amorphous gallium zinc oxide with an atomic Ga:Zn ratio of 2:1, Ga atom (bonded to 5 O at 1.83 to 2.17 Å), defect-free, quenched sample 2 by LAK on r2SCAN geometries (remark: such values missed their lab check; a learned potential made the glass) → ⁷¹Ga C_Q -20.5 MHz
sapphire (Al2O3), defect pair of a nitrogen-on-oxygen substitution and a carbon-on-aluminum substitution (NO–CAl), charge -1, spin 1/2, about C1 symmetry, nucleus: Al with 6 O at 1.75 to 2.13 Å, 3.12 Å from the atom with the most spin by HSE06 hybrid DFT (remark: this charge is never the stable one; the isotropic part lacks core polarization) → a_iso(²⁷Al) 18.6 MHz, b(²⁷Al) = (A_∥ − A_iso)/2 1.43 MHz
SiF2-Si + F⁻ reaction in water (Si–Si cleavage, (100)-like edge of the H-capped Si10 cage), 3 further explicit waters, etchant at 1 mol/L, associative path by ωB97M-V/SMD//B3LYP-D4 (remark: this method missed its lab check) → free energy of the pre-reaction complex with respect to the isolated reactants at 25 °C 33.4 kJ mol⁻¹, relative free energy ΔG of the adduct IM1 at 25 °C (separated reactants taken as zero) -10.8 kJ mol⁻¹, Gibbs energy of the second transition state relative to the separated reactants (Si-O forms and Si-Si breaks, 25 °C) 31.5 kJ/mol, G_rel of intermediate 2 after bond scission and attachment of a new group to the center (25 °C, reference: separated reactants) 20.0 kJ mol⁻¹, Gibbs free energy of TS3 (H transfer) relative to the separated reactants at 25 °C 23.6 kJ mol⁻¹, ΔG_PC relative to isolated reactants (T = 25 °C) -110.2 kJ mol⁻¹
amorphous In-Ga-Zn oxide (In:Ga:Zn = 2:2:1), O atom (bonded to 1 In, 1 Ga and 1 Zn; 2.87 Å from the defect) at interstitial H (charge -1; as H on metal; nearest metals In at 1.7 Å, Ga at 2.5 Å, Ga at 2.6 Å, Zn at 3.2 Å and Ga at 3.3 Å) by HSE06 on r2SCAN geometries (remark: such values missed their lab check; a learned potential made the glass; usually not the lowest form at this charge; includes a lasting rearrangement of the glass; the sign means little, as η is near 1) → C_Q(¹⁷O) 3.36 MHz
InGaZnO4 (amorphous, quench rate = 3 K/ps), Ga atom (bonded to 4 O; 2.33 Å from the defect) at interstitial H (charge -1; as a hydroxyl; nearest metals Zn at 2.3 Å, Ga at 2.3 Å, In at 2.5 Å, Ga at 2.8 Å and In at 2.8 Å) by r2SCAN meta-GGA (remark: such values missed their lab check; a learned potential made the glass; it may ionize in a larger cell; metals trap two of the electrons, and in HSE06 such forms are almost never as stable as charge +1; the sign means little, as η is near 1) → ⁷¹Ga C_Q 11.5 MHz, asymmetry η_Q of the quadrupole coupling tensor 1
SiOCH, modeled as methylated amorphous SiO2 with 2.8 Si-CH3 and 1.4 OH per nm², bis(ethylcyclopentadienyl)ruthenium adsorbed on a full inhibitor layer of acetic acid (bound by AcOH + OH* → C2H3O2* + H2O; 0.7 per nm²), 1.45 nm² cell by optB88-vdW//r2SCAN+rVV10 (remark: not checked against measurements; one patch of a glass that a learned potential made; the slab may have a lower form) → non-dissociative adsorption energy (negative if bound) -0.95 eV
the reaction CHCH2CH2C* → CCH2CH2C* + H* on Ru(0001) by harmonic transition-state theory on r2SCAN+rVV10//rev-vdW-DF2 (remark: the same calculation in rev-vdW-DF2 missed its lab check on barriers) → decadic logarithm of the forward rate coefficient in s⁻¹ at 200 °C 12.6, decadic logarithm of the forward rate coefficient in s⁻¹ at 300 °C 12.7, decadic logarithm of the forward rate coefficient in s⁻¹ at 400 °C 12.8, log10(k_rev/s⁻¹) at 300 °C, per site at unit coverages 7.9
substrate-free Hf0.5Zr0.5O2 film 5 cation layers thick, cut parallel to the (101) plane of the tetragonal P42/nmc crystal, indexed on a 3.6 × 3.6 × 5.2 Å cell, Hf and Zr in alternate planes, at +1.5% biaxial strain, bare by r2SCAN+rVV10 (remark: not checked against measurements; it may have no barrier to the lower form; only metastable) → mean cation–O bond length for 2-coordinate O on the negatively polarized surface 2.03 Å, average Bader charge of O bonded to 2 cations at the negative polar face -1.28 e, mean cation–O bond length for 3-coordinate O on the negatively polarized surface 2.17 Å, average Bader charge of O bonded to 3 cations at the negative polar face -1.35 e, mean cation–O bond length for 4-coordinate O on the negatively polarized surface 2.21 Å, average Bader charge of O bonded to 4 cations at the negative polar face -1.33 e
In-Ga-Zn oxide (amorphous, 2:1:2 metal atomic ratio), 28 Zn atoms, defect-free, quenched sample 2 by LAK on r2SCAN geometries (remark: such values missed their lab check; a learned potential made the glass) → mean absolute ⁶⁷Zn NQCC (C_Q) over all Zn nuclei 21.8 MHz, mean absolute ⁶⁷Zn quadrupolar coupling constant C_Q over the 22 sites coordinated by 4 O atoms 23.3 MHz, mean absolute ⁶⁷Zn quadrupolar coupling constant C_Q over the 6 sites coordinated by 5 O atoms 16.4 MHz
4-atom Ti cluster on the Cu(100) surface, lowest form found, unreacted with the surface by r2SCAN+rVV10 (remark: this method missed its lab check; its magnetic state differs between methods) → energy gain per atom on clustering of isolated adatoms (positive if clustering is favorable) 0.65 eV, energy to remove one atom from the cluster as an isolated adatom 0.98 eV, per-atom energy with the bulk metal as zero 0.77 eV, E_b = (E_slab + n E_atom − E_cluster/slab)/n 4.10 eV, energy required to break up into separate 2- and 2-atom clusters on the surface 1.36 eV
yttrium-doped wurtzite Al0.67Sc0.33N (8.33% of cation sites), (0001) film at -2% biaxial strain, one quasi-random Al28Sc16Y4N48 cell, uniform polarization reversal through the layered hexagonal structure by DFT-LDA → P_sp (half the switching charge along c) 113.8 μC/cm2
β-N4Si3 (space group P6_3/m), sodium-on-silicon substitution (NaSi), charge -3, no free-carrier scattering, 1e20 defects/cm³, averaged over directions by HSE06 (partly with r2SCAN force constants) + T-matrix and Boltzmann transport (remark: the same calculation in r2SCAN missed its lab check on dopants that give free carriers; the defect's scattering is probably a little low; this method makes the pure crystal's conductivity far too high) → phonon thermal conductivity at room temperature with mean free paths limited to 20 nm by boundary scattering 15.2 W/(m·K), phonon thermal conductivity at room temperature with mean free paths limited to 100 nm by boundary scattering 25.3 W/(m·K), phonon thermal conductivity at room temperature with mean free paths limited to 1000 nm by boundary scattering 39.6 W/(m·K)
hexagonal GaN, zinc-on-gallium substitution (ZnGa), charge 0, spin 1/2, about Cs symmetry, nucleus: Ga with 4 N at 1.93 to 1.95 Å, 1.94 Å from the atom with the most spin, mean of 2 alike by PBEsol on HSE06 geometries (remark: the isotropic part lacks core polarization) → Fermi contact term for ⁶⁹Ga -39.4 MHz, ⁶⁹Ga anisotropic hyperfine parameter b (A∥ = a + 2b) 1.70 MHz
BN (space group F-43m), Si on B's site, with the pure elements as reservoirs by HSE06 hybrid DFT (remark: not checked against measurements) → formation energy with the Fermi level at midgap 2.89 eV, stable charge state q at midgap E_F 1 e, defect formation energy at the valence band maximum (q = +1) -0.01 eV
amorphous indium gallium oxide with an atomic In:Ga ratio of 1:5, O atom (neighbours Ga at 1.86 Å (which has 4 O), Ga at 1.87 Å (5 O), Ga at 1.90 Å (4 O); 2.49 Å from the defect) at an O vacancy holding one H (charge +1; as H on metal; the missing O was bonded to 3 Ga; nearest metals Ga at 1.8 Å, Ga at 2.2 Å, Ga at 2.3 Å, Ga at 2.8 Å and Ga at 3.4 Å) by HSE06 on r2SCAN geometries (remark: such values missed their lab check; a learned potential made the glass) → C_Q(¹⁷O) 5.63 MHz, asymmetry η_Q of the quadrupole coupling tensor 0.46
atomic Cl adsorbed on hydroxylated monoclinic HfO2(-111), with 2.3 terminal OH, 2.3 bridging OH and 2.3 H2O per nm², coverage 0.76 per nm² by r2SCAN+rVV10 → shortest Cl-Hf bond length between adsorbate and surface 2.59 Å, shortest O-H···Cl hydrogen bond length, from surface H to acceptor Cl 2.29 Å
isolated Rh⁰–Pb⁰ atom pair, lowest electronic state found, head-on collision, by centre-of-mass energy by scalar-relativistic r2SCAN (remark: not checked against measurements; lacks spin-orbit coupling, which matters here) → minimum internuclear distance at a collision energy of 1 eV 1.961 Å, minimum internuclear distance at a collision energy of 3 eV 1.886 Å, minimum internuclear distance at a collision energy of 10 eV 1.730 Å, minimum internuclear distance at a collision energy of 30 eV 1.528 Å, minimum internuclear distance at a collision energy of 100 eV 1.261 Å, minimum internuclear distance at a collision energy of 300 eV 1.006 Å
gaseous H3PO4, name: phosphoric acid by CCSD(T)//ωB97X-D3(BJ) (remark: not checked against measurements) → adiabatic ionization potential 10.62 eV
step in which adsorbed CCH2CH2C and adsorbed O react to give adsorbed CCH2CHC and adsorbed OH on Ir(111) by harmonic transition-state theory on r2SCAN+rVV10//rev-vdW-DF2 (remark: the same calculation in rev-vdW-DF2 missed its lab check on barriers) → log10 of the forward rate coefficient in s⁻¹ per surface site at 200 °C, for unit coverages of the reactants -4.1, log10 of the forward rate coefficient in s⁻¹ per surface site at 300 °C, for unit coverages of the reactants -1.2, log10 of the forward rate coefficient in s⁻¹ per surface site at 400 °C, for unit coverages of the reactants 0.9, log10(k_rev/s⁻¹) at 300 °C, per site at unit coverages 2.6
a free-standing (111) film of 4 cation layers cut from cubic (Fm-3m) ZrO2, bare, held to its symmetry by HSE06 on r2SCAN+rVV10 geometries (remark: not checked against measurements; keeps its phase only while its symmetry is held) → E_surf (mean of both faces) 0.97 J/m^2, energy difference E − E_m (m: bulk monoclinic P21/c phase) 507.7 meV per cation, magnitude of the vacuum potential step across the slab 0.00 eV
clean Mo(110), Mg atom (bonded to 2 C, and to 4 Mo of the surface) of intact adsorbed MgCp2, coverage 0.89 per nm² by r2SCAN+rVV10 (remark: partly dissociated, with a bond stretched by over 18%) → d(Mg–C) 2.26 Å, distance from Mg to the nearest surface Mo atom 2.80 Å, d_max(Mg–Mo_surf) 3.00 Å, perpendicular height above the outermost heavy atom of the adsorbate-free substrate 2.2 Å
amorphous Ga2O3, O atom (bonded to 3 Ga; 3.54 Å from the defect) at interstitial H (charge +1; as a hydroxyl; nearest metals Ga at 2.3 Å, Ga at 2.3 Å, Ga at 2.8 Å, Ga at 2.8 Å and Ga at 3.2 Å) by r2SCAN meta-GGA (remark: such values missed their lab check; a learned potential made the glass) → C_Q(¹⁷O) 6.35 MHz, asymmetry η_Q of the quadrupole coupling tensor 0.37
isolated Ge⁰–Ta⁰ atom pair, lowest electronic state found, relative to the separate atoms by scalar-relativistic PBE0 (remark: not checked against measurements) → interaction energy ΔE_int at 0.35 Å 8107.3 eV, interaction energy ΔE_int at 0.4 Å 5480.9 eV, interaction energy ΔE_int at 0.45 Å 3841.9 eV, interaction energy ΔE_int at 0.5 Å 2761.9 eV, interaction energy ΔE_int at 0.6 Å 1466.7 eV, interaction energy ΔE_int at 0.7 Å 802.0 eV
the reaction cyclo[CCCHCHCH]* → CCHCHCHC* on Si-terminated ZrSi2(021) (axes c < a < b) by rev-vdW-DF2 (remark: not checked against measurements) → reaction energy with each species adsorbed separately 0.86 eV
hydrogenated silicon-rich silicon nitride (SRN, a-SiN:H, H atomic fraction 13%) represented by Si52N56H16, reaction Si-N + HF → Si-F + H-N of one molecule with one Si-N bond, at one 1.71 Å bond picked as typical, with the attacked Si bonded to 1 H and 3 N, and the leaving N to 3 Si at angles of 115° and 118° to the bond by transition-state theory on r2SCAN+rVV10 (remark: not checked against measurements; the glass is a bond-switching model; may be several orders of magnitude too high; rough, as the saddle's unstable mode wasn't resolved; the attacked bond doesn't fully break; no tunnelling or back reaction) → log10 of the rate constant in s⁻¹ from the pre-reaction complex at 25 °C -5.8, log10 of the reaction rate per bond in s⁻¹ at 25 °C, in equilibrium with the gas at 1 bar -11.9
gas-phase reaction YCl2(SH) → YCl2 + SH by ωB97M-V//PBE0-D3(BJ) (remark: not checked against measurements) → bond dissociation enthalpy, ΔH_298 396.4 kJ mol⁻¹, Gibbs free energy change of the reaction at 298 K and 1 bar 355 kJ mol⁻¹, Gibbs free energy change of the reaction at 500 K and 1 bar 326 kJ mol⁻¹, Gibbs free energy change of the reaction at 700 K and 1 bar 297 kJ mol⁻¹
BaCu2P4 (space group Fddd), r2SCAN structure, axes a < b < c by HSE06 hybrid DFT (remark: its Fermi surface is small, so slight doping could change this greatly) → mean Fermi velocity v_F 3.47 ×10⁵ m/s
zinc-blende GaP (space group F-43m), oxygen-on-phosphorus substitution (OP), charge 0, spin 1/2, about C3v symmetry, nucleus: Ga with 3 P at 2.36 Å, with the most spin by HSE06 hybrid DFT (remark: the isotropic part lacks core polarization) → smallest-magnitude principal value of the ⁶⁹Ga hyperfine tensor 1581 MHz, intermediate-magnitude principal value of the ⁶⁹Ga hyperfine tensor 1581 MHz, ⁶⁹Ga principal hyperfine coupling constant (largest in magnitude) 1824 MHz
single Pt adatom on Pt(110)-(1×2), with missing rows by DFT (PBEsol) (remark: the same calculation in r2SCAN+rVV10 missed its lab check on metal adatoms) → adatom adsorption energy E_ads (gas-phase atom as zero, negative if bound) -5.909 eV
In2O3 in the amorphous phase, O atom (bonded to 4 In at 2.05 to 2.20 Å), defect-free, quenched sample 1 by r2SCAN meta-GGA (remark: such values missed their lab check; a learned potential made the glass) → C_Q(¹⁷O) 3.06 MHz, asymmetry η_Q of the quadrupole coupling tensor 0.84
Mo atom inserted into amorphous TiO2, charge +5, Fermi level at mid-gap, mean over cells' lowest sites by DD-PBE0 on r2SCAN geometries (remark: not checked against measurements; a learned potential made the glass) → E_sol (ref. free Mo atom) -10.15 eV
the gas-phase dissociative ionization e⁻ + Hf(NH2)(NMe2) → Hf(NH2) + NMe2⁺ + 2 e⁻ by PBE0-D3(BJ)//ωB97X-D3(BJ) (remark: not checked against measurements; a ground state's spin is unsure; the ion is taken intact, though it has a lower isomer) → thermochemical threshold E_th(0 K) 12.53 eV